Simulation summary

Ti3PtO (titanium platinum oxide) (I4/mcm), zirconium at the titanium position (Zr_Ti) (15-fold site), 4.17% Zr | r²SCAN+rVV10 | DOS near EF (about ±0.4 eV): 0.892 states/eV per atom
Sb2AsS2 (C2/m), Be substituting for As, 1 in 6 | HSE06+D3(BJ) (remark: doubtful: it includes the strain energy of another functional's geometry) | substitution energy E_sub: 2.0 eV